Simulation summary

wurtzite GaN (P63mc), B on Ga's site next to Fe on Ga's site, charge 0, C1 symmetry, local vibrational mode: the highest of 7
functional: r2SCAN
remark: may lie within the host's longitudinal optical band
harmonic wavenumber: 760 cm-1
harmonic wavenumber (¹⁰B in place of ¹¹B at the defect's B): 775 cm-1

the reaction 1/2 [Cu(iPr-amd)]2(g) + 7/2 [AlH(CH3)2]2(g) → CuAl2(s) + Al(iPr-amd)(CH3)2(g) + 4 Al(CH3)3(g) + 7/2 H2(g), iPr-amd: N,N'-diisopropylacetamidinate
functional: ωB97M-V with measured sublimation enthalpies and rev-vdW-DF2's formation energy of the solid
remark: this method missed its lab check
reaction enthalpy at 298 K: -0.37 eV

rutile TiO2 (P42/mnm), Mg on Ti's site next to a vacancy of O, charge -1, spin 1/2, about C1 symmetry, nucleus: Ti with 6 O at 1.92 to 2.00 Å, 3.58 Å from the atom with the most spin, mean of 2 alike
functional: HSE06
net spin on the atom (in its Voronoi cell): 0.015 electrons
net s spin on the atom (in its PAW sphere): 0.001 electrons
net p spin on the atom (in its PAW sphere): 0.001 electrons
net d spin on the atom (in its PAW sphere): 0.015 electrons

triclinic ordered GeSe0.75S0.25 (P-1, #2), bismuth-for-selenium substitution (BiSe), ordered-alloy cell, site 2i, Ge coordination number 3, mean interatomic distance to these Ge atoms 2.57 Å
functional: r²SCAN+rVV10
unpaired electrons (charge 0): 1
unpaired electrons (charge -1): 0.0
local moment on the Bi atom (charge 0, in its PAW sphere): 0.27 μB

the reactant complex of the gas-phase protolysis Pt(CH3)2(cod) + CH3CH(CH3)OH → Pt(CH3CH(CH3)O)(CH3)(cod) + CH4, singlet; cod: 1,5-cyclooctadiene
functional: PW6B95-D3(BJ)//ωB97X-D3(BJ)
remark: not checked against measurements
enthalpy at 298 K relative to the separated reactants: -29.3 kJ/mol

pristine p(2×2)-reconstructed Ge(100) with buckled dimers, C atom (bonded to 3 H and N; one of 8 alike) of intact adsorbed Ti(NMe2)4, 0.78 nm⁻² coverage
functional: HSE06 ΔSCF on r²SCAN+rVV10 geometries
remark: its lab check passed, but had no case like this
core-level C 1s binding energy (from the vacuum level of the adsorbate-free surface, calibrated to one measured line): 290.75 eV

near-interface Si dangling bond with three C back-bonds at Al2O3/4H-SiC(0001), 0.8 Å into the 4H-SiC from interface 1, the Si face, (0001), of 4H-SiC against Al2O3, total charge 0, reaction: Si• + NH3 → Si-NH2 + H
functional: HISS
remark: one path at one site in one model; an end point may not be fully relaxed; more than one step, with one saddle converged; not checked against measurements
energy of the transition state relative to the neutral dangling bond alone and NH3 in the gas: 1.20 eV

vitreous GeSe, reaction Ge-Ge + NH3 → Ge-NH2 + H-Ge of one molecule with one Ge-Ge bond, at a 2.47 Å bond chosen as representative, where the Ge under attack is bound to 2 Se and 2 Ge and the departing Ge to 2 Se and 2 Ge, the latter's back bonds at 91°, 102° and 151° to the bond
functional: r²SCAN+rVV10
remark: a learned potential made the glass
zero-point correction to the energy of the molecule beside the bond before it reacts (relative to the free gas and the empty glass): 0.11 eV
zero-point correction to the transition-state energy (relative to the free gas and the empty glass): -0.06 eV
zero-point correction to the reaction energy (from the free gas and the empty glass): -0.04 eV

the reaction Ni(Cp)* → Ni* + (Cp)* on Ni/Si-terminated NiSi(010) (axes b < a < c)
functional: optB88-vdW//rev-vdW-DF2
remark: the same calculation in rev-vdW-DF2 missed its lab check
activation barrier from the adsorbed reactant: 0.71 eV

ionization of [Cr(H3SiO4)(H2O)5]²⁺ in water to H⁺ and the conjugate base [Cr(H3SiO4)(OH)(H2O)4]⁺, ligand, in any protonation state: silicate
functional: LC-ωPBE-D3(BJ)/SMD//B3LYP-D4 with no outer waters and a literature proton hydration energy
remark: the same calculation in ωB97M-V/SMD missed its lab check; the method's mean absolute error on like measurements is 4.1 log units
pKa at 25 °C: 0.9

Zn4 cluster adsorbed on monolayer WS2, adsorbed without reacting with the surface
functional: RPA@PBEsol//r²SCAN+rVV10
remark: not checked against measurements; its convergence wasn't tested
energy of the heaped or upright form less the flat-lying form: -0.15 eV

SiH3CH3(ads) → SiH2CH3(ads) + H(ads) on TaSi2(10-12) (Si termination, Br precoverage 7.9 nm⁻²), surface cell area 1.53 nm²
functional: r²SCAN+rVV10//rev-vdW-DF2
remark: not checked against measurements; the surface itself rearranges; an adsorbed state may be short-lived; the layer rearranges into a higher form than its reference, and a lower one may exist; the layer has a lower arrangement that the search missed; may include a further rebuilding of the surface
reaction energy (each species adsorbed separately): 0.18 eV